Simulation summary

Crystal	Symmetry	System	Method	Remark	Result
monoclinic ZrO2	-	substitutional chromium impurity at the zirconium site (Cr(Zr)), charge 0, spin 1, about C1 symmetry, nucleus: Zr with 7 O at 2.06 to 2.28 Å, 3.27 Å from the atom with the most spin	r2SCAN on HSE06 geometries	hardly checked against measurements for such a metal; the isotropic part lacks core polarization; in a test radical the isotropic part was over 25% off the all-electron value	axial ⁹¹Zr hyperfine coupling b (A∥ = a + 2b) -0.54 MHz
bixbyite In2O3	Ia-3	P on O's site, charge +2, spin 1/2, about C1 symmetry, nucleus: In with 5 O at 2.11 to 2.23 Å and 1 P at 2.74 Å, 2.74 Å from the atom with the most spin	r2SCAN on HSE06 geometries	this charge is never the stable one	quadrupole coupling eQVzz/h of ¹¹⁵In 205 MHz; net spin on the atom (in its Voronoi cell) 0.042 electrons
TiAl	P4/mmm	L1_0 structure, uniaxial strain normal to (001), lateral lattice fixed	r2SCAN	run without spin, though a magnetic state lies lower at the highest stress; past the first instability in r2SCAN	in-plane normal stress (along [100], at the highest stress, positive in tension) 10.4 GPa; in-plane normal stress (perpendicular to [100] in the plane, at the highest stress, positive in tension) 10.4 GPa; shortest Ti-Al distance (among the unstrained crystal's neighbours, at the highest stress) 3.4 Å; longest Ti-Al distance (among the unstrained crystal's neighbours, at the highest stress) 3.40 Å; shortest Ti-Ti distance (among the unstrained crystal's neighbours, at the highest stress) 2.81 Å; longest Ti-Ti distance (among the unstrained crystal's neighbours, at the highest stress) 2.81 Å
TiC	Fm-3m	dissolved Ir, chemical potentials bounded by the elemental phases or spontaneous vacancy formation, competing compounds not considered	optB86b-vdW on r2SCAN geometries	the same calculation in r2SCAN missed its lab check	equilibrium activation energy of diffusion by Ti vacancies, from its most stable site (Ti-rich) 10.90 eV; equilibrium activation energy of diffusion by C vacancies, from its most stable site (Ti-rich) 4.32 eV; equilibrium activation energy of diffusion by Ti vacancies, from its most stable site (C-rich) 10.04 eV; equilibrium activation energy of diffusion by C vacancies, from its most stable site (C-rich) 6.90 eV
clean Ge(111)-2x2, adatom model	-	reaction SiH3CH3(g) → SiH3* + CH3* (dissociative adsorption; SiH3 goes to the Ge rest atom and CH3 to the Ge adatom) at an adatom and the nearest rest atom (bare Ge and bare Ge), surface cell area 1.66 nm²	r2SCAN+rVV10	this method missed its lab check on barriers	activation barrier (from the adsorbed state) 1.61 eV; transition-state energy (relative to the separated reactants) 1.28 eV; reverse barrier 2.15 eV; overall barrier (largest rise from any state to a later one) 1.61 eV
grain boundary diffusion of Ta along the Σ7 (321)[-111] symmetric tilt boundary in fcc Rh	-	-	PBEsol	the same calculation in r2SCAN missed its lab check	segregation energy from its most stable site in bulk Rh (negative if bound) -0.11 eV
alpha-Al2O3	R-3c	substitutional gold impurity at the aluminum site (Au(Al)), spin magnetic moments of 1 and 2 μB in charge states +1 and 0, respectively	HSE06	such energies were too low in their lab check	vertical emission energy if radiative (electron capture at charge +1) 4.14 eV; vertical photoionization energy (electron release from charge 0) 6.94 eV; vertical emission energy if radiative (hole capture at charge 0) 1.17 eV; vertical photoionization energy (hole release from charge +1) 3.97 eV
interstitial H near the Al2O3/GaAs(001) interface, the GaAs being As-terminated	-	depth 1.0 Å in GaAs from interface 2, bottom GaAs(001) face (As-terminated) in contact with Al2O3, As coordination 1 at charge +1 and 1 at charge -1	r2SCAN	one site in one model; a metastable level in HSE06; the same calculation in HSE06 missed its lab check	transition level above valence band of GaAs (0/-1) 0.33 eV
H2* + O* → OH* + H* on the mixed aluminum–ruthenium-terminated (110) surface of RuAl	-	-	harmonic transition-state theory on r2SCAN+rVV10//rev-vdW-DF2	the same calculation in rev-vdW-DF2 missed its lab check on barriers; DFT didn't follow the whole path; the slab's lower magnetic state isn't used	log10 of the forward rate constant in s⁻¹ (200 °C, per site at unit coverages) -3.5; log10 of the forward rate constant in s⁻¹ (300 °C, per site at unit coverages) -0.6; log10 of the forward rate constant in s⁻¹ (400 °C, per site at unit coverages) 1.4; log10 of the backward rate constant in s⁻¹ (300 °C, per site at unit coverages) 1.2
bare InAs(110)	-	reaction Ga(C2H5)3(g) → Ga(C2H5)2* + C2H5* (dissociative adsorption; Ga(C2H5)2 goes to the As atom and C2H5 to the In atom) at two bonded surface atoms (bare In and bare As), surface cell area 1.57 nm²	rev-vdW-DF2//r2SCAN+rVV10	not checked against measurements	adsorption energy before reaction (negative if bound) -1.09 eV; reaction energy (from the separated reactants to the product) -1.12 eV
CH2CH2OH(ads) on Mo(110) precovered with cyclopentadienyl (Cp) groups at 2.3 per nm²	-	1.75 nm² surface supercell	RPBE//rev-vdW-DF2	the same calculation in rev-vdW-DF2 missed its lab check on clean surfaces; the clean surface was searched harder than the layer; the clean surface's cell may differ in width	change in adsorption energy from the clean surface (positive if weaker) 0.68 eV
α-cristobalite SiO2(101) with 4.9 single silanols per nm²	-	band of the antisymmetric Si-O stretch of O bonded to two Si (one mode per cell) at the reacting site before the step O-SiMe3* + [AlMe2(OiPr)]2 → O-Al2Me3(OiPr)2* + SiMe4 (earlier: SiMe3(NMe2) binds at O-H and loses NMe2 as HNMe2), 1.6 nm² cell	r2SCAN+rVV10	not checked against measurements	infrared intensity (per cell, field normal to the surface) 350 km/mol